crystal	symmetry	system	method	remark	result
InGaTeO6	P321	temperature: 300, mass of: Ga, mass: 52.0	Boltzmann equation in the hybrid HSE06, with Ga's mass set to 52	-	share of the lattice thermal conductivity that is tunnelling between modes at 300 K by the Boltzmann equation in HSE06, with one element's mass changed 5.21 %; share of the heat-carrying phonons' scattering that is by four-phonon collisions at 300 K by the Boltzmann equation in HSE06, with one element's mass changed 2.5 %; free path beyond which half of the heat is carried at 300 K by the Boltzmann equation in HSE06, with one element's mass changed 90.9 nm; lattice thermal conductivity along a at 300 K by the Boltzmann equation in HSE06, with one element's mass changed 8.47 W/(m K); lattice thermal conductivity along b at 300 K by the Boltzmann equation in HSE06, with one element's mass changed 8.47 W/(m K); lattice thermal conductivity along c at 300 K by the Boltzmann equation in HSE06, with one element's mass changed 9.27 W/(m K)
Ni14AlSn	P4/mmm	-	r2SCAN	the magnetic order is undecided	largest atomic moment 0.93 μB; magnetisation 0.52 T; size of the spin polarisation at Fermi level 73 %; lead of parallel spins over the best other order 2 meV per magnetic atom